Calculated properties

Q: What does RPBE//r²SCAN+rVV10 give for the reaction Ga(C2H5)3(g) → Ga(C2H5)2* + C2H5* (dissociative adsorption) at the two atoms of one dimer (bare As and bare As) on bare c(4×4)β-reconstructed AlAs(001) surface (at the center dimer of a dimer block, 1.28 nm² supercell) (remark: r2SCAN+rVV10 missed its lab check on barriers)?
A: The activation barrier (from the adsorbed state) is 1.22 eV, the transition-state energy (relative to the separated reactants) is 1.60 eV and the overall barrier (largest rise from any state to a later one) is 1.60 eV.

Q: What does PBEsol on HSE06 geometries give for Na on Ga's site in zinc-blende GaAs (F-43m) (charge -1, spin 1/2, about C3v symmetry, nucleus: Ga with 4 As at 2.44 to 2.45 Å, 5.84 Å from the atom with the most spin, mean of 3 alike) (remark: the isotropic part lacks core polarization)?
A: The isotropic ⁶⁹Ga hyperfine coupling a is 14.6 MHz and the axial ⁶⁹Ga hyperfine coupling b (A∥ = a + 2b) is 3.72 MHz.

Task: estimate the ωB97X-D3(BJ) result for the reactant complex of the gas-phase protolysis MnCp2 + CH3CH2OH → Mn(CH3CH2O)Cp + CpH (sextet).
Answer: Mn-C distance (bond that the reaction breaks) 2.35 Å, Mn-C Mayer bond order (bond that the reaction breaks) 1.16, H-O distance (bond that the reaction breaks) 0.97 Å, H-O Mayer bond order (bond that the reaction breaks) 0.91, Mn-O distance (bond that the reaction forms) 2.24 Å and Mn-O Mayer bond order (bond that the reaction forms) 0.26

Task: estimate the PBEsol ΔSCF on r²SCAN+rVV10 geometries result for a Si atom (bonded to C and 3 Cl, and to N of the surface) of intact adsorbed SiMeCl3 on bare TiN(100) surface (surface coverage 0.86 nm⁻²) (remark: not checked against measurements; at best metastable, as a reacted form is lower).
Answer: core-level Si 2p3/2 binding-energy shift (relative to Si bonded to C and 3 Cl in gaseous SiMeCl3, after adding the adsorbate-free surface's work function) -3.86 eV

Q: What does DFT (LDA) give for Ho-doped polar orthorhombic HfO₂ (Pca2₁) with Ho on 12.5% of cation sites and charge-compensating vacancies on 3.12% of O sites (σ = 0, Hf₂₈Ho₄O₆₂ SQS (one configuration), lowest path found for P reversal of 32 f.u., no constraint on the path) (remark: not checked against measurements; its saddle is one of uniform reversal)?
A: The switching barrier is 31.7 meV per formula unit.

Q: What does r²SCAN molecular dynamics give for one impact of a neutral 25 eV Kr atom on clean Si(100) surface with the p(2×2) buckled-dimer reconstruction (at normal incidence, aiming point 0.1 Å from the highest Si atom, line of incidence 0.10 Å from surface Si and 1.82 Å from Si at a depth of 1.4 Å, substrate at 0 K, depths relative to the highest substrate atom, positive into the substrate) (remark: one trajectory, not a mean)?
A: The gain in potential energy (at 69.8 fs) is 10.99 eV, the gain in potential energy (at 121.3 fs) is 17.05 eV, the gain in potential energy (at 205.3 fs) is 14.35 eV, the gain in potential energy (at 304.3 fs) is 12.09 eV, the gain in potential energy (at 358.3 fs) is 10.96 eV and the gain in potential energy (at 400.3 fs) is 11.51 eV.

Q: What does RPBE on r²SCAN geometries give for Fe impurity in TiSi₂ (#63) (rich limits from the elemental reference phases or the onset of spontaneous vacancy formation, neglecting secondary compound phases) (remark: the same calculation in r2SCAN missed its lab check; this route is in doubt)?
A: The equilibrium activation energy of diffusion by Ti vacancies, from its most stable site (Ti-rich) is 8.38 eV and the equilibrium activation energy of diffusion by Ti vacancies, from its most stable site (Si-rich) is 5.39 eV.

Task: estimate the DD-PBE0 on HSE06 geometries result for a nearest-neighbor Mn_Ga–Al_Ga pair in wurtzite GaN (#186) (charge +1, spin 3/2, about C1 symmetry, nucleus: Ga with 4 N at 1.93 to 2.00 Å, 3.21 Å from the atom with the most spin) (remark: the isotropic part lacks core polarization).
Answer: isotropic ⁶⁹Ga hyperfine coupling a 22.1 MHz and axial ⁶⁹Ga hyperfine coupling b (A∥ = a + 2b) 1.60 MHz

Task: estimate the ωB97X-D3(BJ) result for gaseous TiCl4(py)⁺ (doublet, cation of: tetrachloro(pyridine)titanium).
Answer: highest Hirshfeld spin population on one Cl atom 0.51 and Hirshfeld spin population on the pyridine ligand 0.01

Task: estimate the DFT-HSE06 result for interstitial carbon close to the interface of SiO₂ with the (11̄00) face of 4H-SiC (5.7 Å into the amorphous SiO2 from interface 1, bonded to 1 O + 1 Si at charge +2, bonded to 1 O + 2 Si at charge -2, Fermi level at the VBM of 4H-SiC, against graphite) (remark: one site in one model; includes a wider rearrangement of the stack; its depth differs with its charge; not checked against measurements).
Answer: formation energy (charge +2) 3.24 eV

Q: What does r²SCAN molecular dynamics give for the recoil ejection of Si(OH)2 from the surface of amorphous SiO₂ with 2.1 OSiMe3/nm² and 2.1 OH/nm² (1.45 nm² cell, 0 K, one simulation of a 17.43 eV kick along the outward normal to the whole Si(OH)₂ unit, which is anchored by 2 Si-O bonds and whose Si sits 4.83 Å below the top atom) (remark: may be off, as the trajectory didn't conserve energy well; a learned potential made the glass)?
A: The gain in potential energy (at 86.69 fs) is 11.24 eV, the gain in potential energy (at 110.51 fs) is 11.88 eV, the gain in potential energy (at 138.64 fs) is 12.51 eV, the gain in potential energy (at 182.37 fs) is 12.84 eV, the gain in potential energy (at 226.12 fs) is 12.89 eV and the gain in potential energy (at 284.26 fs) is 12.51 eV.

Task: estimate the HISS result for a nearest-neighbor V_N–Zn_Al pair in wurtzite AlN (M_tot = 0 μ_B at q = 0, M_tot = 1 μ_B at q = -1) (remark: such values missed their lab check).
Answer: vertical emission energy if radiative (electron capture at charge 0) 0.23 eV, vertical photoionization energy (electron release from charge -1) 2.11 eV, vertical emission energy if radiative (hole capture at charge -1) 4.51 eV and vertical photoionization energy (hole release from charge 0) 6.39 eV